Calculated properties

B2EuO6Sr2 (space group C2/m)
functional: r²SCAN
magnetic moment at the Eu site: 6.65 μB

Mg2Ir3PdSn4 (space group P-4m2)
functional: r²SCAN
perceptual lightness L*: 81
a* value: -1
CIELAB b*: 4
C*_ab: 4